{"formula": "GdInAl2", "sg": "P4/mmm", "xc": "PBEsol", "longitudinal sound speed in the polycrystalline material [km/s]": 4.670, "aggregate shear-wave velocity VS [km/s]": 2.846, "ΘD (elastic) [K]": 341.0}
{"formula": "ordered Fe2In0.5Ga0.5", "sg": "P-3m1, trigonal", "case": "1/1 superlattice", "xc": "r2SCAN", "longitudinal sound speed in the polycrystalline material [km/s]": 5.137, "aggregate shear-wave velocity VS [km/s]": 2.628, "ΘD (elastic) [K]": 367.6}
{"formula": "Fe4TaZn", "sg": "F-43m, cubic", "xc": "MACE-MPA-0 (machine-learned potential)", "longitudinal sound speed in the polycrystalline material [km/s]": 5.398, "aggregate shear-wave velocity VS [km/s]": 2.849, "ΘD (elastic) [K]": 404.5}
{"formula": "B1 PbSe", "experiment": "longitudinal speed of sound = 3220 m/s (NaCl type), transverse speed of sound = 1750 m/s (300 K, ultrasonic pulse-echo), Debye temperature = 138 K (cubic, single crystal)", "xc": "GAM", "longitudinal sound speed in the polycrystalline material [km/s]": 3.096, "aggregate shear-wave velocity VS [km/s]": 1.804, "ΘD (elastic) [K]": 186.7}
{"formula": "ordered Ta2Mo0.5W0.5Fe", "sg": "P4/mmm, tetragonal", "case": "1/1 superlattice", "xc": "LDA", "longitudinal sound speed in the polycrystalline material [km/s]": 4.877, "aggregate shear-wave velocity VS [km/s]": 2.321, "ΘD (elastic) [K]": 316.4}
{"formula": "Co2LiSi", "sg": "Fm-3m, cubic", "xc": "SevenNet-0 (machine-learned potential)", "longitudinal sound speed in the polycrystalline material [km/s]": 6.421, "aggregate shear-wave velocity VS [km/s]": 3.268, "ΘD (elastic) [K]": 501.4}